Calculated properties

Q: What does LAK on r²SCAN geometries give for an In atom (bonded to 5 O at 2.07 to 2.23 Å) in amorphous InGaZnO4 of low density (5.53 g/cm³) (defect-free, quenched sample 4) (remark: such values missed their lab check, which had only other elements; a learned potential made the glass)?
A: The quadrupole coupling constant C_Q of ¹¹⁵In is 124 MHz.